Formula; Symmetry; Theory; Result
In2Zn2CaSr; P-3m1; r2SCAN meta-GGA; "field gradient Vzz (Sr) -1.58 ×10²¹ V/m²; field gradient's asymmetry (Sr) 0.00; quadrupole coupling size (Sr) 11.6 MHz; highest NQR line (Sr) 1.94 MHz; field gradient Vzz (Ca) 0.94 ×10²¹ V/m²; field gradient's asymmetry (Ca) 0.00"
ScSr2GeSe5; Cmc2_1; r2SCAN+rVV10; "field gradient Vzz (Sc) -2.21 ×10²¹ V/m²; field gradient's asymmetry (Sc) 0.94; quadrupole coupling size (Sc) 11.8 MHz; highest NQR line (Sc) 2.28 MHz; field gradient Vzz (Ge) -7.57 ×10²¹ V/m²; field gradient's asymmetry (Ge) 0.86"
LaTlO; P4/nmm; r2SCAN meta-GGA; "field gradient Vzz (O) 0.60 ×10²¹ V/m²; field gradient's asymmetry (O) 0.00; quadrupole coupling size (O) 0.372 MHz; highest NQR line (O) 0.112 MHz"
ZnCuTi4; P4/mmm; r2SCAN meta-GGA; "field gradient Vzz (Cu) -4.24 ×10²¹ V/m²; field gradient's asymmetry (Cu) 0.00; quadrupole coupling size (Cu) 22.6 MHz; highest NQR line (Cu) 11.3 MHz; field gradient Vzz (Zn) -1.44 ×10²¹ V/m²; field gradient's asymmetry (Zn) 0.00"
AgCuYSi2; I-4m2; r2SCAN meta-GGA; "field gradient Vzz (Ag) -3.63 ×10²¹ V/m²; field gradient's asymmetry (Ag) 0.00; field gradient Vzz (Si) 0.76 ×10²¹ V/m²; field gradient's asymmetry (Si) 0.13"
CrBa2O4; Pnma; r2SCAN+U; "field gradient Vzz (Cr) 1.27 ×10²¹ V/m²; field gradient's asymmetry (Cr) 0.08; quadrupole coupling size (Cr) 4.59 MHz; highest NQR line (Cr) 2.30 MHz"
PtCdBr5; C2/c; r2SCAN+rVV10; "field gradient Vzz (Cd) 10.2 ×10²¹ V/m²; field gradient's asymmetry (Cd) 0.29"
Sn2Cu2Mg2Sr; R-3m; r2SCAN meta-GGA; "field gradient Vzz (Sn) 2.07 ×10²¹ V/m²; field gradient's asymmetry (Sn) 0.00"
Bi2SrBa2; P-3m1; r2SCAN+rVV10; "field gradient Vzz (Ba) -1.78 ×10²¹ V/m²; field gradient's asymmetry (Ba) 0.00; quadrupole coupling size (Ba) 10.2 MHz; highest NQR line (Ba) 5.08 MHz; field gradient Vzz (Sr) 3.40 ×10²¹ V/m²; field gradient's asymmetry (Sr) 0.00"
Y2CaSrTe4; P2/m; r2SCAN+rVV10; "field gradient Vzz (Sr) -0.31 ×10²¹ V/m²; field gradient's asymmetry (Sr) 0.64; quadrupole coupling size (Sr) 2.29 MHz; highest NQR line (Sr) 0.369 MHz; field gradient Vzz (Ca) -0.07 ×10²¹ V/m²; field gradient's asymmetry (Ca) 0.42"
YbNaFr2I6; Fm-3m; r2SCAN+rVV10; "field gradient Vzz (Fr) -0.30 ×10²¹ V/m²; field gradient's asymmetry (Fr) 0.00; field gradient Vzz (Na) 0.02 ×10²¹ V/m²; field gradient Vzz (I) 14.7 ×10²¹ V/m²; field gradient's asymmetry (I) 0.24; quadrupole coupling size (I) 245 MHz"
Rb2GeBr2Cl4; I4/mmm; r2SCAN+rVV10; "field gradient Vzz (Rb) 0.61 ×10²¹ V/m²; field gradient's asymmetry (Rb) 0.00; quadrupole coupling size (Rb) 1.97 MHz; highest NQR line (Rb) 0.987 MHz; field gradient Vzz (Ge) -0.24 ×10²¹ V/m²; field gradient's asymmetry (Ge) 0.00"
ScTeI; Pmmn; r2SCAN+rVV10; "field gradient Vzz (I) -18.2 ×10²¹ V/m²; field gradient's asymmetry (I) 0.19; quadrupole coupling size (I) 302 MHz; highest NQR line (I) 89.9 MHz"
RhNi3Mg2; P6_3/mmc; r2SCAN meta-GGA; "field gradient Vzz (Mg) 0.39 ×10²¹ V/m²; field gradient's asymmetry (Mg) 0.00; quadrupole coupling size (Mg) 1.89 MHz; highest NQR line (Mg) 0.566 MHz; field gradient Vzz (Ni) 0.80 ×10²¹ V/m²; field gradient's asymmetry (Ni) 0.20"
BiSr4Te2Br; I4/mmm; r2SCAN+rVV10; "field gradient Vzz (Bi) -10.9 ×10²¹ V/m²; field gradient's asymmetry (Bi) 0.00; quadrupole coupling size (Bi) 111 MHz; highest NQR line (Bi) 18.5 MHz; field gradient Vzz (Te) 1.36 ×10²¹ V/m²; field gradient's asymmetry (Te) 0.00"
AuPdMo; I4mm; r2SCAN meta-GGA; "field gradient Vzz (Mo) 2.28 ×10²¹ V/m²; field gradient's asymmetry (Mo) 0.00; quadrupole coupling size (Mo) 1.21 MHz; highest NQR line (Mo) 0.364 MHz; field gradient Vzz (Pd) 1.08 ×10²¹ V/m²; field gradient's asymmetry (Pd) 0.00"
Bi2Pd4Ba3As2; P-3m1; r2SCAN+rVV10; "field gradient Vzz (Bi) -15.4 ×10²¹ V/m²; field gradient's asymmetry (Bi) 0.00; quadrupole coupling size (Bi) 158 MHz; highest NQR line (Bi) 26.3 MHz; field gradient Vzz (As) -12.2 ×10²¹ V/m²; field gradient's asymmetry (As) 0.00"
Ba2Te3; I4_1/amd; r2SCAN+rVV10; "field gradient Vzz (Ba) 5.31 ×10²¹ V/m²; field gradient's asymmetry (Ba) 0.78; quadrupole coupling size (Ba) 30.3 MHz; highest NQR line (Ba) 16.6 MHz"
TiTl2RbBr6; P-1; r2SCAN+U+rVV10; "field gradient Vzz (Ti) 8.43 ×10²¹ V/m²; field gradient's asymmetry (Ti) 0.21; quadrupole coupling size (Ti) 50.4 MHz; highest NQR line (Ti) 10.7 MHz"
CsPbCdCl5; C2/c; r2SCAN+rVV10; "field gradient Vzz (Cs) 6.67 ×10²¹ V/m²; field gradient's asymmetry (Cs) 0.06; quadrupole coupling size (Cs) 0.553 MHz; highest NQR line (Cs) 0.118 MHz; field gradient Vzz (Pb) -21.0 ×10²¹ V/m²; field gradient's asymmetry (Pb) 0.19"
Sr3BaAs3; P2_13; r2SCAN+rVV10; "field gradient Vzz (Ba) -7.18 ×10²¹ V/m²; field gradient's asymmetry (Ba) 0.00; quadrupole coupling size (Ba) 41.0 MHz; highest NQR line (Ba) 20.5 MHz; field gradient Vzz (As) 3.43 ×10²¹ V/m²; field gradient's asymmetry (As) 0.49"
SnNaKF6; Pna2_1; r2SCAN meta-GGA; "field gradient Vzz (K) -0.99 ×10²¹ V/m²; field gradient's asymmetry (K) 0.90; quadrupole coupling size (K) 1.45 MHz; highest NQR line (K) 0.814 MHz; field gradient Vzz (Na) 0.29 ×10²¹ V/m²; field gradient's asymmetry (Na) 0.37"
ZnPtPd; I4mm; r2SCAN meta-GGA; "field gradient Vzz (Pd) 2.47 ×10²¹ V/m²; field gradient's asymmetry (Pd) 0.00; quadrupole coupling size (Pd) 39.4 MHz; highest NQR line (Pd) 11.8 MHz; field gradient Vzz (Zn) -1.51 ×10²¹ V/m²; field gradient's asymmetry (Zn) 0.00"
Pd3NiTiHf2As4; Pm; r2SCAN meta-GGA; "field gradient Vzz (Ti) -1.09 ×10²¹ V/m²; field gradient's asymmetry (Ti) 0.55; quadrupole coupling size (Ti) 6.48 MHz; highest NQR line (Ti) 1.34 MHz; field gradient Vzz (Ni) 1.00 ×10²¹ V/m²; field gradient's asymmetry (Ni) 0.36"